With PBEsol ΔSCF on r2SCAN+rVV10 geometries, we obtain for a surface Mo atom (bonded to O and 10 Mo, and to O of the adsorbate; 1.1 Å below the adsorbate-free surface's top heavy atom) beside intact adsorbed BuOH on half-monolayer (2×1) phase of O in triply coordinated sites on Mo(110) (areal coverage of 0.89 per square nanometer) (remark: its lab check passed, but had no case like this) a Mo 3d5/2 core-level binding energy (CLBE, Fermi-level reference, aligned to one measured peak) of 228.15 eV and a molybdenum 3d5/2 core-electron binding energy shift (ΔCEBE) from the same level in the substrate of 0.25 eV.